Calculations on neutral antisite Pd on the Ga sublattice (Pd_Ga) in MgPdGa (space group No. 107) (27 atoms per supercell) with DFT (PBEsol) yield a density of electronic states g(E) within roughly 0.4 eV on either side of the Fermi level of 0.334 states/eV per atom.
Calculations on a neutral Se-on-S antisite (site 2 of 2) in a sheet of Pt3TeS4Se (36-atom cell, from the pure elements) with r2SCAN meta-GGA yield a ΔEf of 0.12 eV.
Calculations on neutral H at an interstitial site (H_i) in YCoSb2 (space group No. 129) (32 atoms per supercell) with DFT (PBEsol) yield a largest host-atom relaxation distance of 0.127 Å.
With DFT (PBEsol), we obtain for a (001)-oriented slab of Ca3InGa (thickness ≈ 8 Å, indexed as {110} in the underlying tetragonal cell, Ba substituted for the outermost Ca) a WF of 2.43 eV.
With optPBE-vdW, we obtain for a substitutional Pd impurity at the Ag site (Pd_Ag) (site 4 of 9) in Au3Ag9Sn4 (space group No. 156) (doped with 2.78% palladium) (remark: doubtful) a density of electronic states g(E) within roughly 0.4 eV on either side of the Fermi level of 0.353 states/eV per atom.
Calculations on K2AgCoH6 (11-20) (space group No. 164) (11.2 Å thin film) with r2SCAN meta-GGA yield an IP of 3.70 eV.
With r2SCAN meta-GGA, we obtain for CuAl5 (space group P-3m1) a cell parameter a of 2.809 Å and a cell length c of 13.22 Å.
With DFT (PBEsol), we obtain for AlIn5P2As3Sb (space group No. 6) a Voigt–Reuss–Hill shear modulus of 28.53 GPa, a modulus of elasticity (Hill average) of 73.59 GPa, a highest phonon frequency at q = 0 for the cell used in the calculation of 355.4 cm⁻¹, a mixing enthalpy with respect to Pmm2 In6P2As3Sb and Pmm2 Al6P2As3Sb of 5.476 meV per atom, an isotropic Poisson ratio (VRH) of 0.290 and a Vickers hardness (empirical model) of 4.308 GPa.
With HISS, we obtain for the (001) surface of GdCrO3 (space group Pnma) (10.5 Å film) (remark: not the ground state; doubtful: it includes the strain energy of another functional's geometry) a surface energy of 1.77 J m-2.
Calculations on K4InCl5 (space group No. 87) with HSE12s yield a calculated band-gap energy of 4.03 eV.
With v2-sregTM, we obtain for a (010) film of La3In2 (about 7 Å thick, with Al for the outermost In) a WF of 3.99 eV.
Calculations on the (110) surface of MoMnIrSi (space group F-43m) (4.2 Å film) with TM (remark: doubtful) yield a density of electronic states g(E) within roughly 0.2 eV on either side of the Fermi level of 0.706 states/eV per atom, a spin polarisation of the electronic states near the Fermi level of -4.87 % and a largest on-site spin moment of 3.499 μ_B.
With DFT (PBEsol), we obtain for the (010) surface of Fe2P2O7 (space group P21/c) (9.8 Å film) a largest on-site spin moment of 3.458 μ_B.
With SevenNet-l3i5 (machine-learned potential), we obtain for Nb6CP2 (110) (space group No. 12) (6.3 Å thin film) a surface energy of 2.43 J m-2.
With PBEsol+U, we obtain for a neutral Li interstitial in Ba3Ti2MnO9 (space group P-3m1) (45-atom cell) (remark: doubtful) a calculated widest gap in the density of states around EF of 1.252 eV.
Calculations on BaMn2Bi2 (101) (space group No. 139) (8.6 Å thin film) with HSEsol (remark: not the ground state) yield a total magnetic moment per atom of 1.87 Bohr magnetons per atom.
With BLYP, we obtain for MgCd2Zn2Se5 (11-20) (space group No. 160) (6.2 Å thin film) an electron affinity (EA) of 3.55 eV.
With HSE06 hybrid DFT, we obtain for KNbO3 (potassium niobate) (space group No. 148) a calculated smallest direct gap of 5.591 eV.
Calculations on La4Pt4MgIn (space group No. 83) with PET-OMAD-S (machine-learned potential) yield a shear sound speed (polycrystalline) of 1.272 km s⁻¹ and a θD^el of 148.4 K.
Calculations on neutral antisite S on the Te sublattice (S_Te) in a sheet of ordered GaTe0.5S0.5 (relative to the pure elements, supercell of 32 atoms) with DFT-LDA (remark: doubtful: it includes the strain energy of another functional's geometry) yield a ΔEf of -0.76 eV.
Calculations on Mg3Au2Zn4 (010) (space group No. 12) (6.4 Å thin film) with DFT (PBEsol) yield a WF of 4.18 eV.
With r2SCAN meta-GGA, we obtain for Sc3TeSe (010) (space group No. 11) (5.8 Å thin film) (remark: doubtful: the cell's symmetry or starting geometry may have kept it from a lower structure) a surface energy of 1.06 J m-2.
Calculations on a neutral O vacancy (next to 2 Ta) in K3ZrTa2O9 (space group P-3m1) (30-atom cell, from the pure elements) with DFT (PBEsol) yield a ΔEf of 0.43 eV.
With DFT (PBEsol), we obtain for Zn substituting for Co (site 3 of 4) in Rh3Co7 (space group P-6m2) (14.3% Zn) a cell parameter a of 2.589 Å, a cell length c of 20.37 Å, an average nearest-neighbor distance at the 12-coordinate dopant site of 2.589 Å and an atomic volume change ΔΩ/Ω0 of 1.847 %.